## hexagonal AuAl$_6$Si$_2$ in P$\bar{6}$2m, hexagonal
MACE-MPA-0 (machine-learned potential) results
ΔE$_f$: -0.04 eV per atom

## TaWPt6 in P-6m2
DFT-LDA results
ΔE$_f$: -0.49 eV per atom

## rhombohedral Pb$_5$SSe$_2$Te$_2$ in R3m, rhombohedral
MACE-MPA-0 (machine-learned potential) results
K$_0$: 42 GPa

## trigonal Y$_2$ZrN$_3$ in P$\bar{3}$m1, trigonal, pressure: 8 GPa
PET-OMAD-S (machine-learned potential) results
lowest Γ-point phonon frequency excluding acoustic modes (imaginary reported as negative): 149.2 cm⁻¹

## tetragonal Sr$_2$ScTaO$_6$ in I4/m, tetragonal
TASK results
remark: doubtful
directionally averaged hole effective mass (harmonic mean): 2.067 m_e

## Sr2RhAg in P4/mmm
HSE06 hybrid DFT results
remark: doubtful
average DOS within approximately ±0.2 eV of the Fermi level: 0.195 states/eV per atom

## tetragonal ordered Sc$_{0.5}$Al$_{0.5}$N in P4/mmm, tetragonal, biaxially strained by -1.2% in the (001) plane
HSE06 hybrid DFT results
calculated minimum direct band gap: 1.771 eV
energy relative to the unstrained structure: 4.537 meV atom⁻¹
direction-averaged in-plane stress σ$_{ip}$ (positive for tension): -6.066 GPa

## KAlSi in P63/mmc
DFT-LDA results
elastic constant C$_{33}$: 43.25 GPa
elastic constant C$_{44}$: 14.78 GPa
Voigt-Reuss-Hill Poisson ratio ν$_{VRH}$: 0.217
longitudinal sound velocity v$_l$ (polycrystalline): 6.072 km s⁻¹
v$_t$ (polycrystal): 3.651 km s⁻¹
Debye temperature derived from elastic moduli: 402.8 K

## orthorhombic GeNb$_3$C$_3$Sn in Pmm2, orthorhombic
r²SCAN+rVV10 results
a: 3.470 Å
lattice constant b: 3.484 Å
unit-cell parameter c: 11.11 Å
density: 6.258 g cm⁻³
average nearest-neighbor distance: 2.149 Å
shortest center-to-vertex distance in the C coordination polyhedron: 2.029 Å

## tetragonal CsKMg$_2$As$_2$ in P4mm, tetragonal
DFT-LDA results
mean atomic volume: 27.3 Å³ per atom

## BaCaCu in P4/nmm, on the lattice of BaCaZn
HSE06 hybrid DFT results
average DOS within approximately ±0.2 eV of the Fermi level: 0.825 states/eV per atom

## Cu5Si in P-62m, -3% uniaxial strain along [11-20]
r2SCAN meta-GGA results
remark: without LO-TO splitting
highest-frequency Γ mode without LO–TO splitting: 296 cm⁻¹

## HgZn3S2Se2 in Pm, +3% uniaxial strain along [100]
GLLB-SC results
calculated bandgap energy: 1.49 eV

## cubic Ca$_3$Zn in Pm$\bar{3}$m, cubic
PET-OMat-S (machine-learned potential) results
mean atomic volume: 32.6 Å³ per atom

## orthorhombic Zn$_4$SSe$_2$Te in Pmm2, orthorhombic, [100]–[010] shear strain: +1.2%
Stillinger-Weber (force field) results
remark: without LO-TO splitting
highest-frequency Γ mode without LO–TO splitting: 428 cm⁻¹

## cubic Cu$_2$Ge in Fm$\bar{3}$m, cubic
SCAN results
average DOS within approximately ±0.2 eV of the Fermi level: 0.363 states/eV per atom
average electron speed at the Fermi level: 10.90 10⁵ m/s